Simulation summary

According to DFT (r2SCAN), La on Al's site next to interstitial H in alpha-Al2O3 (R-3c) (charge +1, atom: Al with 6 O at 1.84 to 1.98 Å, 2.3 Å from the defect) has a QTAIM atomic charge of Al in the ground state of 2.51 e and a Δq$_{Bader}$(Al) relative to the pristine bulk of 0.00 e.
At the r2SCAN on r2SCAN+rVV10 geometries level, a surface Al atom (bonded to F and 3 N; 1.7 Å below the adsorbate-free surface's top heavy atom; one of 2 alike) beside reacted HBr (split into Br (on Al) and H (on F)) on F-covered AlN(0001) (3 F per 4 topmost Al) (surface coverage 1.00 nm⁻²) (remark: the slab has an unscreened polarization field; other products may be lower) shows a Q$_{Bader}$ of Al (ground state) of 2.43 e and a Bader charge on Al in the core-hole state, including the charge of the hole of 2.78 e.